{"formula": "TaMoSi₂ (tantalum molybdenum silicide)", "sg": "Pmm2", "xc": "MS1", "average volume per atom [Å³/atom]": 15}